Computed values

The Hf_Zr defect in ZrCuSiAs (P4/nmm, tetragonal) (1 in 8) was studied in WC (remark: doubtful: it includes the strain energy of another functional's geometry), where its ΔE_sub equals 0.3 eV.